First-principles data

InMe3 adsorbed on bare Ir(111), coverage 0.98 per nm², reacted: split into InCH3 (on Ir) and 2 × CH3 (on Ir), 2 In-C bonds opened | r2SCAN+rVV10 | shortest bond from adsorbate In to surface Ir 2.67 Å | shortest bond from adsorbate C to surface Ir 2.11 Å